Formula & Symmetry & System & Method & Remark & CBM effective mass [m0] \\
\hline
Ba3SrTa2O9 & P63/m & +2.4% biaxial strain in the (0001) plane & r2SCAN meta-GGA & - & 1.10 \\
SnZn5SeTe5 & Cm & - & r2SCAN meta-GGA & doubtful & 0.29 \\
C$_{20}$H$_{17}$ClN$_2$O$_4$ & P1 & - & rVV10 & doubtful & 5.38 \\
GeHfO$_3$ & Pm$\bar{3}$m & under 12 GPa pressure & MS-PBEl & - & 0.27 \\
cesium lithium aluminum hydride (Cs$_2$LiAlH$_6$) & Fm$\bar{3}$m & - & r2SCAN meta-GGA & - & 0.46 \\
Zn2SSe & Cm & -1% uniaxial strain along [100] & MS2 & - & 0.16 \\
NaBrF$_2$ & R$\bar{3}$m & under 10 GPa pressure & HSE06 hybrid DFT & - & 0.71 \\
BaCF & C2/m & +3% shear strain between [100] and [010] & BLYP+D3 & - & 0.90 \\
GaCuSi$_2$O$_6$ & R3 & (0001) in-plane biaxial strain of +2%, no out-of-plane cell relaxation & TASK & - & 0.40 \\
Al$_2$MgSiO$_6$ & R$\bar{3}$ & - & r2SCAN meta-GGA & - & 0.40 \\
lithium silver indium chloride (LiAg$_2$InCl$_6$) & R3 & - & DFT (PBEsol) & - & 0.38 \\
GaInCdGeN$_4$ & I$\bar{4}$ & uniaxially strained by -1% along [100] & HSE06 hybrid DFT & - & 0.15 \\
LaYLu2O6 & P4/mmm & - & DFT (PBEsol) & - & 0.66 \\
tin mercury selenide (SnHgSe$_2$) & P3m1 & - & HSE06 hybrid DFT & - & 0.08 \\
ordered GeSe$_{0.25}$Te$_{0.75}$ & Pm & uniaxially strained by +1.6% along [100] & r2SCAN meta-GGA & doubtful: the gap is so narrow that the bands may be inverted & 0.31 \\
Ge2SeTe & Pmn21 & - & DFT-LDA & - & 0.32 \\
MnAg$_2$SeO$_6$ & R3 & - & r2SCAN meta-GGA & - & 0.47 \\
LuY$_2$Mg$_3$N$_3$O$_3$ & C2/m & fixed Mg$_3$LuSc$_2$N$_3$O$_3$ cell & r2SCAN meta-GGA & - & 0.21 \\
C16H10CdN4O2 & P-1 & - & r2SCAN+D3(BJ) & doubtful & 5.57 \\
La$_2$NaO$_3$H & Immm & - & DFT (PBEsol) & - & 0.78 \\
yttrium orthoaluminate perovskite & - & +3% biaxial strain parallel to (100) & DFT (PBEsol) & - & 1.60 \\
ordered W$_{0.5}$Mo$_{0.5}$S$_{1.5}$Se$_{0.5}$ & - & two-dimensional crystal, uniaxial ΔL/L$_0$ = +1% along the in-plane direction orthogonal to a shortest lattice vector & GFN1-xTB (tight binding) & - & 0.50 \\
C$_{10}$H$_{14}$N$_4$NiO$_{10}$ & P$\bar{1}$ & under 6 GPa pressure & HSE06 hybrid DFT & - & 3.68 \\
AgK$_5$O$_2$Se & P4/mmm & uniaxially strained by +1% along [001] & r2SCAN+rVV10 & - & 1.12 \\